DFT results

EuPt4Ag (F-43m) by HISS (remark: not the ground state) => total magnetic moment per atom 1.18 μ_B/atom
gamma′-Ni3Al (Pm-3m), +1.6% uniaxial strain along [111] by vdW-DF2 => total magnetic moment per atom 0.17 μ_B/atom; vs experiment: unstrained Ni3Al (Pm-3m): saturation moment per atom 0.0563 μB (magnetization measurement)
CrCo2Sn (Fm-3m), on the lattice of CrRh2Sn by HSE => total magnetic moment per atom 1.83 μ_B/atom
KCrF2Cl2 (P4/mmm), keeping the KTiF2Cl2 lattice by r²SCAN => total magnetic moment per atom 0.50 μ_B/atom
MnB2GeO6 (R-3), spins ferromagnetic by HSE => total magnetic moment per atom 0.50 μ_B/atom
Co3Ni4 (R3), +3% [1-100]/[0001] shear strain by OFR2 => total magnetic moment per atom 1.08 μ_B/atom
Mn6FeGaN2 (Fm-3m) by rMS-RPBEl => total magnetic moment per atom 1.23 μ_B/atom
Rh2CoIn (I4/mmm) by r²SCAN (remark: doubtful: the cell isn't fully relaxed) => total magnetic moment per atom 0.74 μ_B/atom
cupric bromide (Pa-3) by r²SCAN (remark: doubtful) => total magnetic moment per atom 0.33 μ_B/atom
Ag2Cu2O3 (I41/amd), external pressure of 9 GPa by PBEsol+SOC (remark: doubtful) => total magnetic moment per atom 0.06 μ_B/atom
Co3Ni (P-6m2) by PBEsol+SOC => total magnetic moment per atom 1.38 μ_B/atom
Pu3Cd (P4mm) by GGA-PBEsol => total magnetic moment per atom 0.00 μ_B/atom
Co9ZnGa2 (P4/mmm) by GGA-PBEsol => total magnetic moment per atom 1.04 μ_B/atom
CsMnCl3 (Pm-3m), +3% biaxial strain in the (001) plane, other dimensions held by HLE17 => total magnetic moment per atom 0.00 μ_B/atom
BaVO3 (Pm-3m), ε_[111] = -1.5%, uniaxial by LAK (remark: doubtful) => total magnetic moment per atom 0.20 μ_B/atom
CrPd8 (I4/mmm), FM ordering by rVV10 => total magnetic moment per atom 0.25 μ_B/atom
LaCo2Zn2 (I4/mmm), on the lattice of LaPt2Zn2 by HSE => total magnetic moment per atom 0.58 μ_B/atom
YMn3Al3GaO12 (R-3), 120° magnetic order by HSE => total magnetic moment per atom 0.00 μ_B/atom
FePtNi4 (C2/m) by OFR2 => total magnetic moment per atom 0.97 μ_B/atom
PdCo2Pt5Ni2 (P2/m), -2% uniaxial strain along [100] by GGA-PBEsol => total magnetic moment per atom 0.70 μ_B/atom
NbMnAl (P63/mmc), (11-20)-layered antiferromagnetic order by GGA-PBEsol => total magnetic moment per atom 0.00 μ_B/atom
Fe7Co (Pmmm), on the lattice of Fe7Pt by rVV10 => total magnetic moment per atom 2.34 μ_B/atom
VMnIrNi (Pmmm), on the lattice of VMnIrRh by N12 (remark: doubtful) => total magnetic moment per atom 0.47 μ_B/atom
NdGeSi (Cmcm) by GGA-PBEsol => total magnetic moment per atom 1.08 μ_B/atom
gadolinium ditelluride (P4/nmm), ε_[001] = -1%, uniaxial by mBEEF => total magnetic moment per atom 2.32 μ_B/atom
EuAgTeF (P4/nmm) by r²SCAN => total magnetic moment per atom 1.75 μ_B/atom
Ti2CoN2 (I4/mmm), keeping the Hf2CoN2 lattice by GGA-PBEsol (remark: doubtful) => total magnetic moment per atom 0.14 μ_B/atom
Na2HgMnCl6 (R3), spins alternating (0001) planes by HSE => total magnetic moment per atom 0.00 μ_B/atom
Na3K3Zn2NiO6 (P31m) by r²SCAN => total magnetic moment per atom 0.21 μ_B/atom
Co4Pd3Ni3 (P3m1), uniaxially strained by +2% along [11-20], zero transverse strain by HSE => total magnetic moment per atom 1.23 μ_B/atom
ZrCo5 (F-43m) by GGA-PBEsol => total magnetic moment per atom 1.09 μ_B/atom
magnesium chromite (Fd-3m) by HSE (remark: not the ground state) => total magnetic moment per atom 0.86 μ_B/atom